{"compound": "Mo₄Se₇Te", "space_group": "#156", "system": "point defect V_Se⁰ (site 3 of 7), 48-atom supercell, referenced to the pure elements", "method": "PBE+D3(BJ)", "formation energy E_f [eV]": 3.3}
{"compound": "ω-WB₂", "system": "point defect V_B⁰ (site 1 of 3), supercell size: 48 atoms", "method": "GGA-PBEsol", "density of states within about 0.4 eV of the Fermi energy [states/eV per atom]": 0.297}
{"compound": "GeSb2Se4", "space_group": "R3m", "system": "sheet, 1 layer", "method": "r²SCAN+rVV10", "remark": "doubtful", "VBM depth below vacuum [eV]": 5.8}
{"compound": "indium gallium arsenide (InGa₃As₄)", "space_group": "#8", "method": "GGA-PBEsol", "theoretical energy gap between occupied and unoccupied states [eV]": 0.000}
{"compound": "hafnium titanium oxide (HfTiO₄)", "space_group": "#119", "system": "(100) facet, 7.8 Å thick film", "method": "PET-OMat-S (machine-learned potential)", "E_surf [J/m2]": 0.7}
{"compound": "alpha-cristobalite SiO₂(001) surface", "system": "6.9 Å thick film", "measured": "SiO2 (amorphous): electron affinity = 0.9 eV (298 K)", "method": "HSE06@PBE", "conduction band minimum below the vacuum level [eV]": 3.7}
{"compound": "WSTe", "space_group": "#160", "system": "two-dimensional (2D) nanosheet, 2 layers thick", "method": "LDA (VWN)", "remark": "doubtful: the gap is so narrow that the bands may be crossed or inverted", "theoretical direct gap E_g,dir [eV]": 0.441}
{"compound": "Ge₃Si₃N₈", "space_group": "#6", "method": "LDA", "cell volume per atom [Å³ per atom]": 11}
{"compound": "Zn₆SeS₂Te₃", "space_group": "#157", "method": "GGA-PBEsol", "a [angstrom]": 7.048, "lattice constant c [angstrom]": 6.686}
{"compound": "aluminum indium gallium phosphide (Al₂InGaP₄)", "space_group": "#111", "method": "GGA-PBEsol", "hole effective mass (harmonic mean over directions) [m0]": 0.278, "highest Gamma-point phonon wavenumber of the calculated cell [cm^-1]": 422.8, "enthalpy of mixing ΔH_mix from the P4̄3m end members In₃GaP₄ and Al₃GaP₄ [meV/atom]": 7.353}
{"compound": "SnSSe", "space_group": "#156", "system": "point defect V_S⁰ (site 2 of 2), supercell size: 24 atoms", "method": "PBE+D3(BJ)", "average nearest-neighbor outward relaxation at the defect site [angstrom]": 0.025, "maximum displacement of a host atom from its unrelaxed position [angstrom]": 0.693}
{"compound": "intermetallic Fe₆Co₅Ni(010) surface", "space_group": "#65", "system": "5.9 Å thick film", "method": "EAM (force field)", "E_surf [J/m2]": 1.7}
{"compound": "MoSi₃C₄", "space_group": "#156", "method": "r²SCAN", "density of states within about 0.4 eV of the Fermi energy [states/eV per atom]": 0.216}
{"compound": "niobium arsenide (NbAs₂)", "space_group": "#12", "system": "(010) facet, 3.4 Å thick film", "method": "GGA-PBEsol", "vacuum work function [eV]": 5.0}
{"compound": "copper zirconium tungsten oxide (Cu₂ZrWO₆)", "space_group": "#148", "system": "(112̄0) facet, 7.8 Å thick film", "method": "GGA-PBEsol", "E_surf [J/m2]": 1.0}
{"compound": "tantalum molybdenum selenide (TaMoSe₄)", "space_group": "#187", "system": "point defect V_Se⁰ (next to 3 Ta), supercell size: 24 atoms", "method": "rev-vdW-DF2", "density of states within about 0.4 eV of the Fermi energy [states/eV per atom]": 0.230}
{"compound": "B1 CdO(001) surface", "system": "16.5 Å thick film", "method": "GGA-PBE", "density of states within about 0.2 eV of the Fermi energy [states/eV per atom]": 0.043}
{"compound": "manganese titanium selenide (MnTiSe₃)", "space_group": "#160", "system": "two-dimensional (2D) nanosheet, 2 layers thick", "method": "rev-vdW-DF2", "remark": "not the ground state", "total magnetic moment per atom [Bohr magnetons per atom]": 0.9}
{"compound": "NaLi2Sc3N3Cl3", "space_group": "Cm", "system": "(010) surface, 10.0 Å film", "method": "GGA-PBEsol", "VBM depth below vacuum [eV]": 4.6}
{"compound": "cristobalite-like GeSe₂(110) surface", "space_group": "#122", "system": "10.2 Å thick film", "method": "HSE06@PBE", "conduction band minimum below the vacuum level [eV]": 4.4}
{"compound": "BaSrHfZrO6", "space_group": "I-4", "system": "(100) surface, 11.7 Å film", "method": "revTPSS", "remark": "doubtful: it includes the strain energy of another functional's geometry", "E_surf [J/m2]": 1.2}
{"compound": "HfGeO₄(100) surface", "space_group": "#65", "system": "9.9 Å thick film", "method": "GGA-PBE", "conduction band minimum below the vacuum level [eV]": 7.0}
{"compound": "ThCr2Si2-type BaRh2As2", "space_group": "I4/mmm", "system": "(101) surface, 7.7 Å film", "method": "r²SCAN", "vacuum work function [eV]": 3.8}
{"compound": "α-Ta(110) surface", "system": "18.6 Å thick film", "measured": "Ta (Im-3m): mean surface energy = 2.5 J/m² (at the melting point)", "method": "EAM (force field)", "E_surf [J/m2]": 2.0}